Q: What does vdW-DF3-opt2 give for PbGe3 (lead germanide) (space group R3m, No. 160) (remark: doubtful: it includes the strain energy of another functional's geometry)?
A: The ΔHf is 0.20 eV/atom.

Task: estimate the DFT-HSE06 result for AgCd2AlS4 (space group Ama2).
Answer: ΔHf -0.75 eV/atom

Q: What does revTPSS give for Ti2VSi2 (titanium vanadium silicide) (space group P4/mbm, No. 127) (remark: doubtful: it includes the strain energy of another functional's geometry)?
A: The ΔHf is -0.81 eV/atom.

Q: What does vdW-DF2 give for BaSr3Au4Si4 (barium strontium gold silicide) (space group C2/m, No. 12)?
A: The ΔHf is -0.63 eV/atom.

Q: What does DFT-r2SCAN give for CsGeSbI6 (space group P312)?
A: The ΔHf is -0.82 eV/atom.

Q: What does PET-OMat-S (machine-learned potential) give for PbSn2Se3 (lead tin selenide) (space group P-3m1, No. 164)?
A: The ΔHf is -0.48 eV/atom.

Q: What does DFT (LDA) give for CdPb4S3Se2 (space group R3m, No. 160) (remark: doubtful: it includes the strain energy of another functional's geometry)?
A: The ΔHf is -0.55 eV/atom.

Q: What does MACE-MPA-0 (machine-learned potential) give for the V-Au compound VAu3 (space group I4/mmm, No. 139) (remark: not the ground state)?
A: The ΔHf is 0.05 eV/atom.